Crystal & System & Method & Length of the reacting Ru–Cl bond in the transition-state structure [angstrom] & Length of the reacting C–Ti bond in the transition-state structure [angstrom] & Transition-state Ru···C separation, minimum of 5 reacting pairs [angstrom] & Longest reacting Ru–C bond distance in the transition-state structure, of 5 [angstrom] \\
\hline
clean TiN(100) & reaction [Cl]* + Ru(EtCp)2 → EtCp* + [Cl]Ru(EtCp) (Ru(EtCp)2 = bis(ethylcyclopentadienyl)ruthenium) at a full inhibitor layer of dichlorodimethylsilane (bound by SiMe2Cl2 → SiC2H6Cl* + Cl*; 1.7 per nm²), less one molecule per cell,, in-plane cell area 1.78 nm² & r2SCAN+rVV10 & 2.79 & 2.57 & 2.35 & 2.90 \\